First-principles data

AlBNAs (P3m1) | rVV10 (remark: doubtful: it includes the strain energy of another functional's geometry) | formation energy from the elements 0.06 eV atom⁻¹